DFT results

When the reaction Ga* + 3 F* + 2 Si(CH3)3(OCH3)(g) → Ga vacancy + GaF(OCH3)2(g) + 2 SiF(CH3)3(g) at a top Ga atom (originally bonded to 6 F) on GaF₃(011̄2) (6-fold coordinated site) (2.01 nm^2 surface supercell) is calculated with HSE06-D3(BJ)//r²SCAN+rVV10 (remark: r2SCAN+rVV10 missed its lab check on which materials etch), the overall reaction energy per removed atom is 3.55 eV.